Computed values

1. gaseous Al(NMe2), name: (dimethylamido)aluminium: B2GP-PLYP-D3(BJ)//ωB97X-D3(BJ) (remark: not checked against measurements) AIE 7.79 eV
2. gaseous CuCp(NMe3), name: (cyclopentadienyl)(trimethylamine)copper: B2GP-PLYP-D3(BJ)//ωB97X-D3(BJ) (remark: not checked against measurements) AIE 6.63 eV
3. gaseous Hf(vinyl)(OMe)2, name: dimethoxo(vinyl)hafnium: ωB97M-V//ωB97X-D3(BJ) (remark: not checked against measurements) AIE 5.71 eV
4. gaseous In(CH2tBu)Cl2, name: dichloro(neopentyl)indium: PBE0-D3(BJ)//ωB97X-D3(BJ) (remark: not checked against measurements; the ion is at best metastable) AIE 9.00 eV
5. gaseous AlMe(GeH3), name: (germyl)(methyl)aluminium: ωB97M-V//ωB97X-D3(BJ) (remark: not checked against measurements) AIE 6.09 eV
6. gaseous SCl3, name: sulfur trichloride: r2SCAN-D4//ωB97X-D3(BJ) AIE 8.16 eV
7. gaseous GeH3Cl, name: chlorogermane: PBE0-D3(BJ)//ωB97X-D3(BJ) (remark: not checked against measurements) AIE 10.82 eV, adiabatic electron affinity EA_ad 0.21 eV, vertical detachment energy of the anion 2.16 eV
8. gaseous CH2CHC(CH2)2: ωB97M-V//ωB97X-D3(BJ) (remark: not checked against measurements) adiabatic IE with rearrangement upon ionization 7.81 eV